bare Rh(111), surface Rh atom (bonded to 9 Rh, and to 2 C of the adsorbate; 0.2 Å above the adsorbate-free surface's top heavy atom) beside intact adsorbed acetylacetone (enol), coverage 1.01 per nm² by r2SCAN on r2SCAN+rVV10 geometries => atoms-in-molecules (AIM) charge on Rh in the ground state 0.05 e, Bader charge on Rh in the core-hole state, including the charge of the hole -0.07 e